formula, case, functional, remark, result
V_O-2H complex in a-InGaZnO₄, "E_F = E_C, 16 sampled sites capable of trapping electrons", r2SCAN, a learned potential made the glass; not checked against measurements, site fraction with stable q = +2 100 %
precursor complex in the gas-phase ligand metathesis of RhCl(PF₃)₂ with Zn(C₂H₅)₂ giving Rh(C₂H₅)(PF₃)₂ and Zn(C₂H₅)Cl, singlet state, PBE0-D3(BJ)//ωB97X-D3(BJ), not checked against measurements, relative enthalpy at 298 K (vs. separated reactants) -86.7 kJ mol⁻¹
single Zr atom on suspended single-layer 1H-MoS₂ with one V_S in the top face, "adsorption from the upper side, 80 sheet atoms per supercell", r²SCAN+rVV10, -, HOMO energy relative to the vacuum level on the atom's side -5.55 eV; energy of the lowest unoccupied state referenced to the atom-side vacuum level -4.04 eV
HCl adsorbed on α-quartz SiO2(10-10) with 7.6 vicinal silanols per nm², "intact molecule, surface coverage 0.76 nm^-2", RPBE-D3//r²SCAN+rVV10, the same calculation in r2SCAN+rVV10 missed its lab check, "adsorption energy, defined as E(adsorbate/surface) − E(surface) − E(free adsorbate) -0.30 eV"